We ran DD-PBE0 on HSE06 geometries on carbon substituting for silicon (C$_{Si}$) in α-quartz silicon(IV) oxide [P3$_2$21] (charge -1, spin 1/2, about C1 symmetry, nucleus: Si with 4 O at 1.61 to 1.63 Å, 2.63 Å from the atom with the most spin) (remark: this charge is never the stable one; the isotropic part lacks core polarization) and found that its A$_{iso}$(²⁹Si) is -15.3 MHz and its anisotropic ²⁹Si hyperfine constant b (A∥ = a + 2b) is -1.93 MHz. When the zinc–copper complex (Zn$_{Si}$–Cu$_{i}$) in diamond cubic elemental silicon [Fd$\bar{3}$m] (charge +1, spin 1, about C3v symmetry, nucleus: Si with 3 Si at 2.35 Å, 1 Zn at 2.55 Å and 1 Cu at 2.58 Å, with the most spin, mean of 3 alike) is calculated with HSE06 (remark: the ground state is unsure; probably depends on the cell's size; the isotropic part lacks core polarization), the A$_{iso}$(²⁹Si) is -29.4 MHz and the anisotropic ²⁹Si hyperfine constant b (A∥ = a + 2b) is -13.7 MHz. When the vacancy–fluorine complex (V$_{Ge}$–F$_{i}$) in zinc-blende Si$_{0.5}$Ge$_{0.5}$ (an ordered alloy, charge -2, spin 1/2, about Cs symmetry, nucleus: Si with 4 Ge at 2.39 to 2.41 Å, 2.39 Å from the atom with the most spin, mean of 2 alike) is calculated with HSE06 (remark: the isotropic part lacks core polarization), the A$_{iso}$(²⁹Si) is -9.24 MHz and the anisotropic ²⁹Si hyperfine constant b (A∥ = a + 2b) is -2.43 MHz. We ran DD-PBE0 on HSE06 geometries on the oxygen–vacancy complex (O$_{C}$–V$_{Si}$) in 3C-carborundum [F$\bar{4}$3m] (3C polytype, charge 0, spin 1, about C3v symmetry, nucleus: Si with 4 C at 1.88 to 1.89 Å, 4.66 Å from the atom with the most spin, mean of 6 alike) (remark: the isotropic part lacks core polarization) and found that its A$_{iso}$(²⁹Si) is -1.68 MHz and its anisotropic ²⁹Si hyperfine constant b (A∥ = a + 2b) is -0.45 MHz. We ran r²SCAN on HSE06 geometries on a silicon-site vacancy (V$_{Si}$) in beta-trisilicon tetranitride (charge -1, spin 1/2, about C1 symmetry, nucleus: Si with 4 N at 1.69 to 1.74 Å, 1.69 Å from the atom with the most spin) (remark: the isotropic part lacks core polarization) and found that its A$_{iso}$(²⁹Si) is 25.4 MHz and its anisotropic ²⁹Si hyperfine constant b (A∥ = a + 2b) is -2.39 MHz. When the boron–hydrogen complex (B$_{Si}$–H$_{i}$) in sinoite (disilicon dinitride oxide) (charge +1, spin 1/2, about C1 symmetry, nucleus: Si with 1 O at 1.61 Å and 3 N at 1.69 to 1.80 Å, 1.8 Å from the atom with the most spin) is calculated with r²SCAN on HSE06 geometries (remark: the isotropic part lacks core polarization), the A$_{iso}$(²⁹Si) is 21.8 MHz and the anisotropic ²⁹Si hyperfine constant b (A∥ = a + 2b) is -0.29 MHz.